ordered Mg0.5Zn0.5O (Cm) (Cm order with 44% unlike pairs) was studied in PBE+D3(BJ) (remark: doubtful: it includes the strain energy of another functional's geometry), where its energy measured from that of the Cm ordering with an unlike-pair fraction of 56% equals 1.168 meV per atom.